{"compound": "Ti2SiN", "space_group": "P63/mmc", "method": "r2SCAN+SOC", "E_form [eV atom⁻¹]": -1.3}
{"compound": "Cl2H4LuS4Y", "space_group": "No. 6", "method": "PET-MAD-S 1.6 (machine-learned potential)", "G_VRH [GPa]": 12.38, "Young's modulus (Voigt–Reuss–Hill average) [GPa]": 31.30, "highest Gamma-point phonon wavenumber of the calculated cell [cm⁻¹]": 2730, "isotropic Poisson ratio (VRH)": 0.264, "longitudinal sound speed in the polycrystalline material [km/s]": 3.340, "v_t (polycrystal) [km/s]": 1.890}
{"compound": "Sc9Hf2Zr", "space_group": "Immm", "system": "-2.25% uniaxial strain along [010], other dimensions held", "method": "SevenNet-0 (machine-learned potential)", "remark": "without LO-TO splitting", "highest-frequency Γ mode without LO–TO splitting [cm⁻¹]": 161}
{"compound": "AuGaNi2", "space_group": "No. 123", "system": "+1.2% (001) biaxial strain", "method": "HSE12s", "average DOS within approximately ±0.2 eV of the Fermi level [states/eV per atom]": 0.190, "average Fermi velocity [10⁵ m/s]": 5.142, "E_strain [meV/atom]": 1.838, "average of the two in-plane principal stresses (tension taken as positive) [GPa]": 1.962}